Calculated properties

Q: What does HISS give for the (001) face of LaNiAu<sub>2</sub> (No. 63) (15.0 Å thin film) (remark: doubtful: it includes the strain energy of another functional's geometry)?
A: The γ<sub>surf</sub> is 1.18 J/m^2.

Q: What does PBEsol give for Ti<sub>3</sub>Ni<sub>4</sub>Ge<sub>4</sub> (No. 71)?
A: The density of states within about 0.4 eV of the Fermi energy is 0.605 states/eV per atom.